## MnFe₅ (space group Amm2)
DFT (r2SCAN) results
enthalpy of formation: 0.1 eV atom⁻¹

## BeGeP₂ (space group I4̄2d)
G0W0@r2SCAN (with r2SCAN's spin-orbit coupling added) results
calculated minimum direct band gap (G0W0+SOC): 2.08 eV
calculated energy difference between the lowest direct and fundamental quasiparticle gaps (G₀W₀ including spin–orbit coupling): 0.29 eV